Computed values

Formula, Space group, Functional, Average partial charge on strontium by Bader partitioning [e], Average partial charge on yttrium by Bader partitioning [e]
intermetallic SrY2Mg9, R-3m, r2SCAN meta-GGA, 1.27, 1.17